Calculated properties

reaction TaCl5* → TaCl4* + Cl* on Al-terminated Al3Ta(110) precovered with 5.0 C2H5 per nm², A = 1.4 nm² | rev-vdW-DF2 (remark: this method missed its lab check on clean surfaces' barriers; the layer rearranges into a higher form than its reference, and a lower one may exist; no saddle was found on the path; it binds differently on the clean surface) | energy of the proposed path's top less that on the clean surface, both relative to the gas 2.49 eV